DFT results

Crystal  System  Functional  Remark  log10 of the elementary-step rate constant in s⁻¹ from the adsorbed state at T = 25 °C  log10 of the elementary-step rate constant in s⁻¹ from the adsorbed state at T = 250 °C  log10 of the elementary-step rate constant in s⁻¹ from the adsorbed state at T = 600 °C
α-cristobalite SiO2(101) with 4.9 single silanols per nm²  etch step (*O)2SiF2 + HCl(g) + NH3(g) → (*O)SiClF2 + *OH + NH3(g) (HCl breaking the Si-O back bond, with NH3 as the proton's relay; once the site has reacted with 1 HF), 1.63 nm² cell  transition-state theory on rev-vdW-DF2//r²SCAN+rVV10  r2SCAN+rVV10 missed its lab check on barriers; a higher saddle may lie on the way; a proton is already shared or passed in the adsorbed state; the products lie above the transition state; the saddle covers only a later part of the step  -8.3  0.7  5.5